At the r²SCAN level, TiVZn (P21/m) shows a volume per atom of 15.0 Å³ per atom. According to r²SCAN, Ga$_{8}$Ag$_{3}$Sr$_{3}$ (Immm, No. 71) has a volume per atom of 20.9 Å³ per atom. According to r²SCAN, YCuIn2 (I4/mmm) has a volume per atom of 21.4 Å³ per atom. According to r²SCAN, Ni2PtSb (P4/mmm) has a volume per atom of 14.0 Å³ per atom.